Simulation summary

Crystal & Case & Theory & Remark & Result \\
\hline
amorphous (SiO₂)₀.₈₂₆(Al₂O₃)₀.₀₈₇(SrO)₀.₀₈₇ & - & DFT-r2SCAN & a learned potential made the glass & static relative permittivity 4.767 \\
amorphous (ZnO)₀.₅₀₅(HfO₂)₀.₂₇₄(SnO₂)₀.₁₆₈(Ga₂O₃)₀.₀₅₃ & - & r2SCAN with HSE06's shift & a learned potential made the glass & refractive index at a wavelength of 633 nm 2.014 \\
amorphous As₂₃S₇₇ & - & r2SCAN+rVV10 & a learned potential made the glass; this method failed its lab check; its conductivities tend to be low & Allen-Feldman thermal conductivity at 100 K 0.147 W/(m K); Allen-Feldman thermal conductivity at 150 K 0.159 W/(m K); Allen-Feldman thermal conductivity at 200 K 0.164 W/(m K); Allen-Feldman thermal conductivity at 250 K 0.167 W/(m K); Allen-Feldman thermal conductivity at 400 K 0.171 W/(m K); Allen-Feldman thermal conductivity at 500 K 0.172 W/(m K) \\
amorphous Zr69Nb19La12 oxide & - & DFT-r2SCAN & a learned potential made the glass & static relative permittivity 25.441 \\
amorphous Zr₀.₇₃Hf₀.₂₇O₁.₃₁N₀.₄₆ & - & r2SCAN+rVV10 & a learned potential made the glass & mass density (ρ) 6.688 g/cc; modulus of elasticity in tension 144.367 GPa; avg. CN of cations 6.188; average bond length d_avg 2.144 Å; energy of formation ΔEf -3.101 eV per atom \\
amorphous As₁₃Sb₂₀Se₅₆S₁₁ & - & r2SCAN+rVV10 & a learned potential made the glass; this method failed its lab check; its conductivities tend to be low & Allen-Feldman thermal conductivity at 600 K 0.145 W/(m K) \\
amorphous (Bi₂O₃)₀.₂₄(Al₂O₃)₀.₁₃(TeO₂)₀.₆₃ & - & r2SCAN+rVV10 & a learned potential made the glass & electronic contribution to the dielectric constant 4.40; static relative permittivity 22.2 \\
amorphous B38C31N20H11 at 3.148 g/cm³ & - & r2SCAN+rVV10 & a learned potential made the glass; the glass is under strong stress; this method failed its lab check; its conductivities tend to be low & Allen-Feldman thermal conductivity at 600 K 3.22 W/(m K) \\
amorphous Si₃₃C₅₅N₁₂ (at.%, mass density 2.682 g cm⁻³) & - & r2SCAN+rVV10 & a learned potential made the glass & isotropic pressure -1.9 GPa \\
amorphous (GeO₂)₀.₅₅(SiO₂)₀.₄₅ & - & r2SCAN+rVV10 & a learned potential made the glass; the cells have voids; this method failed its lab check; its conductivities tend to be low & Allen-Feldman thermal conductivity at 100 K 0.393 W/(m K); Allen-Feldman thermal conductivity at 150 K 0.499 W/(m K); Allen-Feldman thermal conductivity at 200 K 0.562 W/(m K); Allen-Feldman thermal conductivity at 250 K 0.605 W/(m K); Allen-Feldman thermal conductivity at 400 K 0.681 W/(m K); Allen-Feldman thermal conductivity at 500 K 0.708 W/(m K) \\
amorphous Si77N18C5 at 2.630 g/cm³ & - & r2SCAN+rVV10 & a learned potential made the glass & isotropic pressure 1.5 GPa \\
amorphous Si₃₃.₃₃O₆₆.₆₇ (at.%) & Ga_Si, site average, EF = 0 at the valence band edge, reference phases: Ga (α), Si & DFT-r2SCAN & the same calculation in HSE06 failed its lab check; a learned potential made the glass & defect formation energy E_f in the 0 charge state 6.01 eV; defect formation energy E_f in the -1 charge state 6.99 eV; defect formation energy E_f in the -2 charge state 14.75 eV \\